Calculated properties

Q: What does DFT-HSE06 give for a neutral Pb-site vacancy (V_Pb) (next to 5 Se and 1 Te) in ordered PbSn₄Se₂.₅Te₂.₅ (space group P1) (40-atom cell, chemical potentials of the pure elements) (remark: doubtful: it includes the strain energy of another functional's geometry)?
A: The energy of formation is 1.23 eV.

Task: estimate the AM05 result for a neutral Cl-site vacancy (V_Cl) (site 1 of 2) in KNa₂YCl₆ (space group R3) (30-atom cell, chemical potentials of the pure elements) (remark: doubtful: it includes the strain energy of another functional's geometry).
Answer: energy of formation 4.92 eV

Task: estimate the DFT-PBEsol result for a neutral Ga-site vacancy (V_Ga) in Ga₂Al (space group P4/mmm) (54-atom supercell, Ga-rich conditions).
Answer: energy of formation 0.52 eV

Q: What does DFT-PBEsol give for a neutral Cu-on-Mg antisite (next to 5 Cu and 3 Ir) in Mg3IrCu2 (space group P-3m1) (48-atom cell, from the pure elements)?
A: The energy of formation is 0.66 eV.

Q: What does DFT-PBEsol give for a neutral Sr vacancy in BaSrBiAt (space group R3m) (28-atom cell, from the pure elements)?
A: The energy of formation is 3.61 eV.

Task: estimate the MACE-MPA-0 (machine-learned potential) result for neutral antisite Mg on the Pd sublattice (Mg_Pd) in MgPdCuO₄ (space group Imma) (28-atom cell, chemical potentials of the pure elements).
Answer: energy of formation -4.33 eV

Task: estimate the rev-vdW-DF2 result for a neutral F interstitial in LiYB4H16 (space group P-42m) (44-atom cell, from the pure elements).
Answer: energy of formation -0.77 eV

Q: What does DFT-PBEsol give for a neutral Cu-site vacancy (V_Cu) in potassium copper trifluoride (space group Pm-3m) (40-atom cell, chemical potentials of the pure elements)?
A: The energy of formation is 1.60 eV.

Task: estimate the SevenNet-l3i5 (machine-learned potential) result for a neutral Hf vacancy in HfCuAl2 (space group P4/mmm) (32-atom cell, from the pure elements).
Answer: energy of formation 2.02 eV

Task: estimate the r2SCAN+D3(BJ) result for neutral antisite Ag on the Pd sublattice (Ag_Pd) in Pd₂AgZn (space group P4/mmm) (32-atom cell, chemical potentials of the pure elements).
Answer: energy of formation 0.58 eV

Task: estimate the DFT-r2SCAN result for neutral antisite Mg on the In sublattice (Mg_In) (site 2 of 2) in MgIn₂SnO₆ (space group R3) (40-atom cell, chemical potentials of the pure elements).
Answer: energy of formation 0.09 eV

Q: What does DFT-r2SCAN give for neutral antisite Pd on the Zr sublattice (Pd_Zr) in Zr₆PtPd (space group Pm-3) (32-atom cell, chemical potentials of the pure elements)?
A: The energy of formation is -0.84 eV.

Task: estimate the DFT (LDA) result for neutral Xe at an interstitial site (Xeᵢ) in Ac₃O₄I (space group P4/mmm) (32-atom cell, chemical potentials of the pure elements) (remark: doubtful: it includes the strain energy of another functional's geometry).
Answer: energy of formation 2.24 eV

Task: estimate the r2SCAN+D3(BJ) result for a neutral Cr-site vacancy (V_Cr) in CrTe₂I (space group C2/m) (24-atom cell, chemical potentials of the pure elements) (remark: doubtful).
Answer: energy of formation 2.56 eV

Q: What does DFT-r2SCAN give for neutral F at an interstitial site (Fᵢ) in Ga₃AlN₃As (space group Cm) (32-atom cell, chemical potentials of the pure elements)?
A: The energy of formation is -2.39 eV.

Q: What does PET-MAD-S 1.6 (machine-learned potential) give for a neutral Si-site vacancy (V_Si) in Ti₆Ge₂Si (space group P31m) (54-atom cell, chemical potentials of the pure elements)?
A: The energy of formation is 2.69 eV.